Crystal  System  Functional  Remark  Result
substitutional F on the O site in amorphous In-Ga-O (In:Ga = 1:5)  in place of an O atom that was bonded to four Ga atoms at 1.89, 1.93, 2.06 and 2.28 Å  DD-PBE0  a learned potential made the glass; not checked against measurements; one site in one model; includes a lasting rearrangement of the glass  (1-/1+) level's depth below the conduction band minimum -0.39 eV
single Ni adatom on a pseudomorphic monolayer Ni film on Cu(111)  -  RPBE  not checked against measurements; the added element's arrangement is assumed  minimum activation energy for surface diffusion by hopping 0.097 eV